Simulation summary

Compound	Case	Method	Remark	Result
clean copper (111) surface	ordered monolayer of the phosphonic acid C6H6F9O3P (R-PO(OH)2 → RPO3H* + ½ H2, R = 1H,1H,2H,2H-perfluorohexyl), 3.64 molecules/nm², 2 per cell	BEEF-vdW on rev-vdW-DF2 geometries	not checked against measurements	reaction energy per molecule (from the uncoated surface and the gas, negative if favourable) -1.32 eV; work function of the uncoated surface 4.97 eV
clean α-Al2O3(0001) surface	ordered monolayer of the thiol C12H10S (R-SH → RS* + H*, R = biphenyl-4-yl, H* on a surface anion), 5.11 molecules/nm², 2 per cell	optB88-vdW on rev-vdW-DF2 geometries	not checked against measurements	reaction energy per molecule (from the uncoated surface and the gas, negative if favourable) -2.21 eV
clean tungsten (110) surface	ordered monolayer of the thiol C6H6S (R-SH → RS* + ½ H2, R = phenyl), 3.54 molecules/nm², 1 per cell	r²SCAN+rVV10 on rev-vdW-DF2 geometries	not checked against measurements	reaction energy per molecule (from the uncoated surface and the gas, negative if favourable) -2.97 eV; work function of the uncoated surface 5.01 eV
clean TiN(100) surface	ordered monolayer of the phosphonic acid C10H6F17O3P (R-PO(OH)2 → RPO3* + H2, R = 1H,1H,2H,2H-perfluorodecyl), 3.2 molecules/nm², 2 per cell	BEEF-vdW on rev-vdW-DF2 geometries	not checked against measurements	reaction energy per molecule (from the uncoated surface and the gas, negative if favourable) -3.69 eV; work function of the uncoated surface 3.14 eV
bare anatase TiO2(101)	ordered monolayer of the amine C12H27N (R-NH2 → RNH2*, R = dodecyl), 2.58 molecules per nm², 1 per cell	r²SCAN+rVV10 on rev-vdW-DF2 geometries	not checked against measurements	reaction energy per molecule (from the uncoated surface and the gas, negative if favourable) -2.29 eV
bare Ru(0001)	ordered monolayer of the phosphonic acid C8H19O3P (R-PO(OH)2 → RPO3H* + ½ H2, R = octyl), 3.97 molecules per nm², 1 per cell	BEEF-vdW on rev-vdW-DF2 geometries	not checked against measurements	reaction energy per molecule (from the uncoated surface and the gas, negative if favourable) -1.97 eV; work function of the uncoated surface 5.23 eV
bare monoclinic HfO2(001)	ordered monolayer of the phosphonic acid C6H7O3P (R-PO(OH)2 → RPO3H* + H*, R = phenyl, H* on a surface anion), 2.53 molecules per nm², 2 per cell	r²SCAN+rVV10 on rev-vdW-DF2 geometries	not checked against measurements; protons moved, so the layer isn't quite the equation's product; includes a rearrangement of the surface	reaction energy per molecule (from the uncoated surface and the gas, negative if favourable) -4.59 eV
bare Mo(110)	ordered monolayer of the sulfonic acid C4H10O3S (R-SO3H → RSO3* + ½ H2, R = butyl), 4.09 molecules per nm², 2 per cell	BEEF-vdW on rev-vdW-DF2 geometries	not checked against measurements	reaction energy per molecule (from the uncoated surface and the gas, negative if favourable) -2.40 eV; work function of the uncoated surface 4.79 eV
clean cobalt (0001) surface	ordered monolayer of the alcohol C8H18O (R-OH → RO* + ½ H2, R = octyl), 4.76 molecules/nm², 1 per cell	optB88-vdW on rev-vdW-DF2 geometries	not checked against measurements	reaction energy per molecule (from the uncoated surface and the gas, negative if favourable) -1.66 eV